a learned potential, on slabs that it relaxed and DFT didn't gives trigonal Re2Pd2Ag [No. 164] (face: (0 0 1)) an average surface energy of the equilibrium crystal shape from slabs relaxed with a machine-learned potential rather than DFT of 2.20 J/m^2, a Wulff area fraction of the main facet family from slabs relaxed with a machine-learning potential but not with DFT of 36 %, a Wulff shape flatness (MLIP-relaxed slabs, no DFT relaxation) of 1.48, an equilibrium morphology elongation (slabs optimised with an ML potential, not with DFT) of 1, a Wulff shape sphericity (MLIP-relaxed slabs, no DFT relaxation) of 0.90 and a proportion of the equilibrium habit covered by {001} faces, based on MLP-relaxed slabs without DFT re-relaxation of 36 %.

a learned potential, on slabs that it relaxed and DFT didn't gives hexagonal lanthanum chloride (face: (0 0 1)) an average surface energy of the equilibrium crystal shape from slabs relaxed with a machine-learned potential rather than DFT of 0.33 J/m^2, a Wulff area fraction of the main facet family from slabs relaxed with a machine-learning potential but not with DFT of 59 %, a Wulff shape flatness (MLIP-relaxed slabs, no DFT relaxation) of 1, an equilibrium morphology elongation (slabs optimised with an ML potential, not with DFT) of 1.56, a Wulff shape sphericity (MLIP-relaxed slabs, no DFT relaxation) of 0.91 and a proportion of the equilibrium habit covered by {001} faces, based on MLP-relaxed slabs without DFT re-relaxation of 0.0 %.

a learned potential, on slabs that it relaxed and DFT didn't predicts that Mg2Ir5GeB2 [P4/mbm] has an average surface energy of the equilibrium crystal shape from slabs relaxed with a machine-learned potential rather than DFT of 2.33 J/m^2, a Wulff area fraction of the main facet family from slabs relaxed with a machine-learning potential but not with DFT of 35 %, a Wulff shape flatness (MLIP-relaxed slabs, no DFT relaxation) of 1, an equilibrium morphology elongation (slabs optimised with an ML potential, not with DFT) of 1.1 and a Wulff shape sphericity (MLIP-relaxed slabs, no DFT relaxation) of 0.95.

a learned potential, on slabs that it relaxed and DFT didn't gives orthorhombic thulium borate [No. 63] an average surface energy of the equilibrium crystal shape from slabs relaxed with a machine-learned potential rather than DFT of 1.09 J/m^2, a Wulff area fraction of the main facet family from slabs relaxed with a machine-learning potential but not with DFT of 43 %, a Wulff shape flatness (MLIP-relaxed slabs, no DFT relaxation) of 1.02, an equilibrium morphology elongation (slabs optimised with an ML potential, not with DFT) of 1.85 and a Wulff shape sphericity (MLIP-relaxed slabs, no DFT relaxation) of 0.87.